Relaxed structures from a DFT study of the gas-phase ligand exchange YCl3 + SiH2Cl2 → YHCl2 + SiHCl3

They can include metastable forms and fragments. Learned potentials proposed many of the starting structures.

An intermediate (5 Cl, 2 H, 1 Si and 1 Y atoms, singlet), relaxed in ωB97X-D3(BJ):
9
pbc="F F F"
Y 0.209 1.388 0.767
Cl -1.361 3.244 0.666
Cl 0.27 0.577 -1.793
Cl 2.18 1.772 2.135
Cl -1.424 -0.724 1.036
Si -0.045 -1.257 -0.607
H 0.764 -2.488 -0.697
H 1.009 -0.605 0.328
Cl -1.602 -1.908 -1.834
